- NH3/Rh(111), clean surface, molecular adsorption, coverage 1.01 nm⁻²: vdW-DF2 (remark: the same calculation in r2SCAN+rVV10 missed its lab check) E_ad (negative values indicate attraction to the surface) -0.86 eV
- HBr on an AlN(0001) slab with NH2 on three out of four top Al atoms and NH3 on the others, molecular adsorption, coverage 1.00 nm⁻²: ωB97M-V//r2SCAN+rVV10 (remark: not checked against measurements; the slab has an unscreened polarization field; at best metastable, as a reacted form is lower in r2SCAN+rVV10) E_ad (negative values indicate attraction to the surface) -0.21 eV
- O2 adsorbed on Ru(0001) precovered with 0.6 cymene per nm², 1.59 nm² cell, cymene: p-cymene: optB88-vdW//rev-vdW-DF2 (remark: the same calculation in rev-vdW-DF2 missed its lab check on clean surfaces; an adsorbed state may be short-lived) adsorption energy, with more negative values meaning stronger binding -2.26 eV
- NH2 adsorbed on a free monolayer of MoS2, coverage 0.72 per nm², intact: HSE06-D3//r2SCAN+rVV10 (remark: not checked against measurements) E_ad (negative values indicate attraction to the surface) -0.20 eV
- CO(ads) on CoAl(110) with Al/Co termination: RPBE//rev-vdW-DF2 (remark: the same calculation in rev-vdW-DF2 missed its lab check) adsorption energy, with more negative values meaning stronger binding -1.90 eV, energy of formation from CH4(g), H2O(g) and H2(g) 0.82 eV
- Mo(PhEt)2 adsorbed on Mo(111), PhEt: ethylbenzene: rev-vdW-DF2 (remark: this method missed its lab check; some starts fell apart, so it may be short-lived) adsorption energy, with more negative values meaning stronger binding -2.07 eV, energy of formation from Mo(s), CH4(g) and H2(g) 14.27 eV
- NiCp2 adsorbed on amorphous HfO2 with 6.7 OH per nm², molecular adsorption, coverage 0.84 nm⁻²: RPBE-D3//r2SCAN+rVV10 (remark: not checked against measurements; one small patch, and a learned potential made the glass) E_ad (negative values indicate attraction to the surface) -1.08 eV
- XeF2 adsorbed at the bare (101) facet of anatase-phase TiO2, molecular adsorption, coverage 0.86 nm⁻²: HSE06-D3//r2SCAN+rVV10 (remark: not checked against measurements; at best metastable, as a reacted form is lower in r2SCAN+rVV10) E_ad (negative values indicate attraction to the surface) -0.85 eV
- MeNH2 adsorbed on bare CoSi2(111), ending in a Si-Co-Si trilayer, coverage 0.91 per nm², intact: vdW-DF2 (remark: not checked against measurements) E_ad (negative values indicate attraction to the surface) -0.80 eV
- SiBrI3 adsorbed on Si-terminated NbSi2(10-12): RPBE//rev-vdW-DF2 (remark: the same calculation in rev-vdW-DF2 missed its lab check) adsorption energy, with more negative values meaning stronger binding 0.31 eV, formation energy w.r.t. HBr(g) + SiH4(g) + HI(g) + H2(g) -2.08 eV
- aniline adsorbed on GaN(0001), with NH2 on three in four of the top Ga atoms and NH3 on the rest, molecular adsorption, coverage 0.95 nm⁻²: ωB97M-V//r2SCAN+rVV10 (remark: not checked against measurements; the slab has an unscreened polarization field) E_ad (negative values indicate attraction to the surface) -0.71 eV
- CH4 adsorbed at the (011) face of PtSi with Si termination (axis convention b < a < c): r2SCAN+rVV10//rev-vdW-DF2 (remark: the same calculation in rev-vdW-DF2 missed its lab check) adsorption energy, with more negative values meaning stronger binding -0.15 eV
- SiH4 on the bare dimer-reconstructed (100) surface of diamond, (2×1) with symmetric dimers, molecular adsorption, coverage 0.99 nm⁻²: rev-vdW-DF2//r2SCAN+rVV10 (remark: the same calculation in r2SCAN+rVV10 missed its lab check; at best metastable, as a reacted form is lower in r2SCAN+rVV10) E_ad (negative values indicate attraction to the surface) -0.24 eV
- CH3 adsorbed on the Cl-precovered Al-terminated θ-CuAl2(001) surface (9.6 Cl atoms/nm²), cell cross-section 1.46 nm^2: r2SCAN+rVV10//rev-vdW-DF2 (remark: the same calculation in rev-vdW-DF2 missed its lab check on clean surfaces; the surface itself rearranges; an adsorbed state may be short-lived; the layer has a lower arrangement that the search missed; may include a further rebuilding of the surface) adsorption energy, with more negative values meaning stronger binding -1.93 eV, coverage-induced change in adsorption energy from the clean surface (positive if weaker) 0.18 eV
- Si2Cl6 on clean InP(110), molecular adsorption, coverage 0.68 nm⁻²: HSE06-D3//r2SCAN+rVV10 (remark: the same calculation in r2SCAN+rVV10 missed its lab check; at best metastable, as a reacted form is lower in r2SCAN+rVV10) E_ad (negative values indicate attraction to the surface) -1.56 eV
- Ti(OMe)4 adsorbed on β-Si3N4(0001) with 6.0 NH2 and 6.0 NH per nm², molecular adsorption, coverage 0.67 nm⁻²: HSE06-D3//r2SCAN+rVV10 (remark: not checked against measurements; counts from the monomer, though the vapour can be largely dimers) E_ad (negative values indicate attraction to the surface) -1.01 eV
- ZrCl4 on clean GaAs(110), molecular adsorption, coverage 0.74 nm⁻²: HSE06-D3//r2SCAN+rVV10 (remark: the same calculation in r2SCAN+rVV10 missed its lab check) E_ad (negative values indicate attraction to the surface) -1.57 eV
- SiH2Cl2 adsorbed on the ScSi (010) face terminated by scandium and silicon (c axis shortest, b axis longest): optB88-vdW//rev-vdW-DF2 (remark: the same calculation in rev-vdW-DF2 missed its lab check; some starts fell apart, so it may be short-lived) adsorption energy, with more negative values meaning stronger binding -2.46 eV, energy of formation from HCl(g), SiH4(g) and H2(g) -4.11 eV
- adsorbed SiCl3I on Si-terminated C54-TiSi2(111): r2SCAN+rVV10//rev-vdW-DF2 (remark: the same calculation in rev-vdW-DF2 missed its lab check) adsorption energy, with more negative values meaning stronger binding -0.47 eV, formation energy w.r.t. HCl(g) + SiH4(g) + HI(g) + H2(g) -3.61 eV
- Ir(CH2CHCH2)3 adsorbed on Al/Ir-terminated IrAl(110) precovered with 2.8 CH2CHCH2 per nm², 1.79 nm² cell: RPBE//rev-vdW-DF2 (remark: the same calculation in rev-vdW-DF2 missed its lab check on clean surfaces) adsorption energy, with more negative values meaning stronger binding 0.44 eV
- ZrCp(NMe2)3 adsorbed on Si(100)-(2×1), with one H on each dimer atom, molecular adsorption, coverage 0.85 nm⁻²: rev-vdW-DF2//r2SCAN+rVV10 (remark: not checked against measurements) E_ad (negative values indicate attraction to the surface) -0.64 eV
- 1,3-dimethylimidazol-2-ylidene adsorbed on amorphous Al2O3 with 7.2 OH per nm², coverage 0.90 per nm², intact: RPBE-D3//r2SCAN+rVV10 (remark: not checked against measurements; one small patch, and a learned potential made the glass; the surface is metastable, as it has a lower form) E_ad (negative values indicate attraction to the surface) -1.90 eV
- fluorine adatom on a clean iridium (111) surface, θ = 0.98 nm⁻²: rev-vdW-DF2 (remark: the same calculation in r2SCAN+rVV10 missed its lab check) E_ad (negative values indicate attraction to the surface) -3.60 eV, adsorption energy relative to ½ F2 -2.42 eV
- pyridine on clean Ni(111), molecular adsorption, coverage 1.20 nm⁻²: r2SCAN+rVV10 (remark: this method missed its lab check) E_ad (negative values indicate attraction to the surface) -1.92 eV
- MoF5 adsorbed on the Si-terminated Mo5Si3(110) surface: RPBE//rev-vdW-DF2 (remark: the same calculation in rev-vdW-DF2 missed its lab check; some starts fell apart, so it may be short-lived) adsorption energy, with more negative values meaning stronger binding -1.17 eV, energy of formation from Mo(s), HF(g) and H2(g) -1.84 eV
- CH4(ads) on Al3Sc(111) with Al/Sc termination: RPBE//rev-vdW-DF2 (remark: the same calculation in rev-vdW-DF2 missed its lab check) adsorption energy, with more negative values meaning stronger binding 0.10 eV
- acetylacetone (enol) adsorbed on α-cristobalite SiO2(101) with 2.4 OSiMe3 and 2.4 OH per nm², molecular adsorption, coverage 0.61 nm⁻²: RPA+rSE@PBEsol//r2SCAN+rVV10 (remark: not checked against measurements; distant slab atoms move, so it may depend on the cell's size; one of several forms of this termination; at best metastable, as a reacted form is lower in r2SCAN+rVV10) E_ad (negative values indicate attraction to the surface) -0.74 eV
- atomic F adsorbed on Si-terminated MnP-type RhSi(011) (axes b < a < c): optB88-vdW//rev-vdW-DF2 (remark: the same calculation in rev-vdW-DF2 missed its lab check) adsorption energy, with more negative values meaning stronger binding -5.49 eV, formation energy w.r.t. HF(g) + H2(g) -1.70 eV
- atomic Cl adsorbed on Si-terminated Mo3Si(110) precovered with 3.0 C6H6 per nm², 2.03 nm² cell: optB88-vdW//rev-vdW-DF2 (remark: the same calculation in rev-vdW-DF2 missed its lab check on clean surfaces) adsorption energy, with more negative values meaning stronger binding -3.51 eV
- chlorine adatom on a clean tungsten (110) surface, θ = 0.88 nm⁻²: RPA@PBEsol//r2SCAN+rVV10 (remark: not checked against measurements; the RPA's k-mesh may be too coarse) E_ad (negative values indicate attraction to the surface) -3.82 eV
- SiCl3N(C(CH3)(NCH3))(CH3) adsorbed at the δ-Ni2Si(100) facet terminated by nickel atoms (cell edges ordered b < a < c): RPBE//rev-vdW-DF2 (remark: the same calculation in rev-vdW-DF2 missed its lab check; a lower, chelated state may have been missed; some starts fell apart, so it may be short-lived) adsorption energy, with more negative values meaning stronger binding 0.17 eV, formation energy referenced to gas-phase CH4, NH3, SiH4, HCl and H2 3.11 eV
- SiH3(NMe2) adsorbed on hydroxylated hexagonal La2O3(0001), with 10.0 OH per nm², molecular adsorption, coverage 0.83 nm⁻²: rev-vdW-DF2//r2SCAN+rVV10 (remark: not checked against measurements; one of several forms of this termination; the surface is metastable, as it has a lower form) E_ad (negative values indicate attraction to the surface) -0.76 eV